P–Ag pair (neutral atoms, isolated), lowest electronic state found, relative to the separate atoms by scalar-relativistic Hartree-Fock (remark: not checked against measurements) => energy relative to the separated atoms at R = 2 Å 1.015 eV, energy relative to the separated atoms at R = 2.2 Å -0.002 eV
an isolated pair of neutral Ni and Sb atoms, lowest electronic state found, relative to the separate atoms by scalar-relativistic LDA (remark: not checked against measurements) => energy relative to the separated atoms at R = 0.7 Å 653.8 eV, energy relative to the separated atoms at R = 0.8 Å 398.8 eV, energy relative to the separated atoms at R = 0.9 Å 249.5 eV, energy relative to the separated atoms at R = 1 Å 154.7 eV, energy relative to the separated atoms at R = 1.1 Å 94.75 eV, energy relative to the separated atoms at R = 1.2 Å 58.02 eV
P–Bi pair (neutral atoms, isolated), lowest electronic state found, relative to the separate atoms by scalar-relativistic Hartree-Fock (remark: not checked against measurements; lacks spin-orbit coupling, which matters here) => energy relative to the separated atoms at R = 1 Å 158.7 eV, energy relative to the separated atoms at R = 1.1 Å 105.5 eV, energy relative to the separated atoms at R = 1.2 Å 71.34 eV, energy relative to the separated atoms at R = 1.3 Å 48.46 eV, energy relative to the separated atoms at R = 1.4 Å 32.64 eV, energy relative to the separated atoms at R = 1.5 Å 21.55 eV
Mg–La pair (neutral atoms, isolated), lowest electronic state found, relative to the separate atoms by scalar-relativistic MP2 (remark: not checked against measurements) => energy relative to the separated atoms at R = 2 Å 4.963 eV, energy relative to the separated atoms at R = 2.2 Å 2.774 eV, energy relative to the separated atoms at R = 2.6 Å 0.695 eV, energy relative to the separated atoms at R = 2.8 Å 0.336 eV
Zn–Te pair (neutral atoms, isolated), lowest electronic state found, relative to the separate atoms by scalar-relativistic CCSD(T) (remark: not checked against measurements) => energy relative to the separated atoms at R = 2.2 Å -0.610 eV, energy relative to the separated atoms at R = 2.4 Å -0.760 eV
an isolated pair of neutral Ar and Mn atoms, lowest electronic state found, relative to the separate atoms by scalar-relativistic r2SCAN (remark: not checked against measurements) => energy relative to the separated atoms at R = 0.2 Å 8615.2 eV, energy relative to the separated atoms at R = 0.25 Å 5419.1 eV, energy relative to the separated atoms at R = 0.3 Å 3550.3 eV, energy relative to the separated atoms at R = 0.35 Å 2405.5 eV, energy relative to the separated atoms at R = 0.4 Å 1673.6 eV, energy relative to the separated atoms at R = 0.45 Å 1202.2 eV
Cr–Lu pair (neutral atoms, isolated), lowest electronic state found, relative to the separate atoms by scalar-relativistic MP2 (remark: not checked against measurements; less sure, as one determinant describes the pair poorly; far from CCSD(T), as second order isn't enough) => energy relative to the separated atoms at R = 1.4 Å 13.44 eV, energy relative to the separated atoms at R = 1.6 Å 3.268 eV
Fe–As pair (neutral atoms, isolated), lowest electronic state found, relative to the separate atoms by scalar-relativistic PBE0 (remark: not checked against measurements) => energy relative to the separated atoms at R = 0.25 Å 8968.1 eV, energy relative to the separated atoms at R = 0.3 Å 5850.9 eV, energy relative to the separated atoms at R = 0.35 Å 4009.4 eV, energy relative to the separated atoms at R = 0.4 Å 2703.4 eV, energy relative to the separated atoms at R = 0.45 Å 1876.2 eV, energy relative to the separated atoms at R = 0.5 Å 1345.4 eV